- α-cristobalite SiO2(101) with 4.9 F per nm², then modified (added HF: 0.6 per nm²), recoil ejection of SiF(OH) from the surface, kick along the outward normal to the group SiF(OH) as a whole, which has 2 Si-O bonds to the surface and whose Si lies 1.47 Å below the highest atom, 1.63 nm² cell at 0 K: HSE06 on r2SCAN geometries (remark: not checked against measurements) energy to remove a neutral SiF(OH) fragment to infinity without any relaxation 10.50 eV
- initially bare Al(111), then modified (added F: 14.5 per nm²), recoil ejection of AlF from the surface, kick along the outward normal to the group AlF as a whole, which has 1 Al-Al and 4 Al-F bonds to the surface and whose Al lies 1.46 Å below the highest atom, 0.83 nm² cell at 0 K: r2SCAN (remark: this method missed its lab check on differences between elements' cohesive energies) energy to remove a neutral AlF fragment to infinity without any relaxation 8.13 eV
- rearranged form of amorphous HfO2 with F, then modified (added HF: 1.7 per nm²), recoil ejection of HfF from the surface, kick along the outward normal to the group HfF as a whole, which has 4 Hf-F and 1 Hf-O bonds to the surface and whose Hf lies 1.84 Å below the highest atom, 1.19 nm² cell at 0 K: r2SCAN (remark: not checked against measurements; a learned potential made the glass) energy to remove a neutral HfF fragment to infinity without any relaxation 20.30 eV
- initially bare Ru(0001), then modified (added O: 1.3 per nm²), recoil ejection of O from the surface, kick along the outward normal to the O atom, which has 3 O-Ru bonds to the surface and is outermost, 0.76 nm² cell at 0 K: RPBE on r2SCAN geometries (remark: the same calculation in r2SCAN missed its lab check on differences between elements' cohesive energies) energy cost of removing a neutral oxygen atom with all atomic positions fixed 5.71 eV
- Si(110), with one H on each top Si atom, then modified (H replaced by F: 9.6 per nm²), recoil ejection of F from the surface, kick along the outward normal to the F atom, which has 1 F-Si bond to the surface and lies 0.05 Å below the highest atom, 1.25 nm² cell at 0 K: HSE06 on r2SCAN geometries (remark: the same calculation in r2SCAN missed its lab check on differences between elements' cohesive energies) energy cost of removing a neutral fluorine atom with all atomic positions fixed 5.52 eV
- OH-terminated a-Al2O3, reconstructed, then dosed with HF at 5.4 nm⁻², recoil ejection of H2O from the surface, kick along the outward normal to the group H2O as a whole, which has no covalent bonds to the surface and whose O lies 0.96 Å below the highest atom, 1.11 nm² cell at 0 K: RPBE on r2SCAN geometries (remark: not checked against measurements; a learned potential made the glass) energy to remove a neutral H2O fragment to infinity without any relaxation 0.78 eV
- single-layer MoS2 loaded with 5.7 nm⁻² of added O, recoil ejection of SO3 from the surface, kick along the outward normal to the group SO3 as a whole with ligands that it shared with its neighbours, which has 1 S-Mo, 1 S-O and 1 O-Mo bonds to the surface and whose S lies 1.18 Å below the highest atom, 1.40 nm² cell at 0 K: r2SCAN+rVV10 on r2SCAN geometries (remark: not checked against measurements) energy to remove a neutral SO3 fragment to infinity without any relaxation 5.84 eV
- HCl-modified a-InGaZnO4 (3.4 HCl per nm² added to the bare surface), recoil ejection of Cl from the surface, kick along the outward normal to the Cl atom, which has 1 Cl-In bond to the surface and lies 0.01 Å below the highest atom, 1.16 nm² cell at 0 K: r2SCAN+rVV10 on r2SCAN geometries (remark: not checked against measurements; a learned potential made the glass) energy cost of removing a neutral chlorine atom with all atomic positions fixed 4.15 eV
- fluorine-modified monoclinic ZrO2(-111) (formerly bare, O substituted by 2 F, 0.8 per nm²), recoil ejection of F from the surface, kick along the outward normal to the F atom, which has 2 F-Zr bonds to the surface and lies 0.18 Å below the highest atom, 1.33 nm² cell at 0 K: HSE06 on r2SCAN geometries (remark: not checked against measurements) energy cost of removing a neutral fluorine atom with all atomic positions fixed 7.01 eV
- clean (110) surface of InAs, recoil ejection of As from the surface, kick along the outward normal to the As atom, which has 3 As-In bonds to the surface and is outermost, 1.57 nm² cell at 0 K: RPBE on r2SCAN geometries (remark: not checked against measurements) energy cost of removing a neutral arsenic atom with all atomic positions fixed 4.34 eV
- β polymorph of Si3N4 with 4.5 NH2 and 4.5 NH per nm² on its (10-10) facet, recoil ejection of N from the surface, kick along the outward normal to the N atom, which has 3 N-Si bonds to the surface and lies 2.70 Å below the highest atom, 1.32 nm² cell at 0 K: r2SCAN+rVV10 on r2SCAN geometries (remark: not checked against measurements) energy cost of removing a neutral nitrogen atom with all atomic positions fixed 11.23 eV
- rearranged form of fluorinated β-Ga2O3(010), with terminal F and bridging F, recoil ejection of O from the surface, kick along the outward normal to the O atom, which has 4 O-Ga bonds to the surface and lies 3.01 Å below the highest atom, 1.37 nm² cell at 0 K: RPBE on r2SCAN geometries (remark: not checked against measurements) energy cost of removing a neutral oxygen atom with all atomic positions fixed 7.26 eV